DFT results

## alpha-cristobalite SiO<sub>2</sub>(101) with a surface Cl concentration of 4.9 atoms nm⁻², bis(cyclopentadienyl)ruthenium adsorbed, 1.63 nm² cell
ωB97M-V//r2SCAN+rVV10 results
remark: not checked against measurements
non-dissociative adsorption energy (negative if bound): -0.58 eV